DFT results

compound  symmetry  case  functional  remark  result  experiment
(100)-oriented ordered Mg$_{0.4}$Zn$_{0.6}$S$_{0.8}$Se$_{0.2}$ surface  I$\bar{4}$m2  t$_{film}$ = 5.8 Å  HSE06  -  surface energy γ 0.53 J/m2  -
ruthenium (Ru)  R$\bar{3}$m  (0001)-oriented surface, t$_{film}$ = 4.3 Å  PBEsol  -  vacuum work function 5.15 eV  Ru (hcp, P63/mmc): work function = 5.4 eV (single crystal, (0001) face)
Hf$_3$Ni$_2$Si$_3$Ge  Cm  -  PET-OMat-S (machine-learned potential)  -  heat of formation -0.72 eV atom⁻¹  -
Zr8NO2  P-3m1  (10-10) surface, 17.5 Å film  SevenNet-0 (machine-learned potential)  -  surface energy γ 1.17 J/m2  -
Rb$_2$MnF$_5$  P4/mmm  -  r2SCAN  not the ground state  computed electronic band gap 0.61 eV  -
Ba4BO7  P1  far pair  HSE06  -  computed largest energy gap near the Fermi level 2.781 eV; computed HOMO-LUMO gap 0.532 eV; total magnetic moment per cell 2 μ_B; highest spin moment of any atom 0.081 μ_B  -
MgLaPt  P31m  neutral N$_{i}$ defect, 27-atom cell, μ$_i$ = μ$_i$(pure element)  PET-OMAD-S (machine-learned potential)  -  formation energy E$_f$ -1.09 eV  -
CoPS  P213  O substituting for S, 1 in 8  HSE06  -  computed largest energy gap near the Fermi level 1.907 eV; computed HOMO-LUMO gap 1.907 eV  undoped CoPS (pyrite-type derivative, tetragonal): band gap = 0.4 eV (298 K)